Computed values

When Pt(PF3) adsorbed on Si-terminated PtSi(011) (axes b < a < c) is calculated with rev-vdW-DF2, the shortest Pt-Si distance (adsorbate Pt, surface Si) is 2.33 Å, the shortest Pt-Pt bond length at the adsorbate/surface interface is 2.75 Å, the d(Pt–P) in the adsorbate is 2.17 Å and the d(F–P) in the adsorbate is 1.57 Å.